the (001) surface of silicon after addition of 2 B and 4 H (geometry 787728) was studied in PBEsol, where its energy relative to the starting structure equals -4.34 eV.
HfO2: monoclinic HfO2 with 2 N and 1 O added, structure 378580 was studied in r2SCAN, where its energy relative to the starting structure equals -0.08 eV.
Within r2SCAN, SiC: 4H-SiC with 2 C, 1 F and 1 N added, in charge state +1, structure f2a7f3 is found to have an energy relative to the starting structure of -1.98 eV.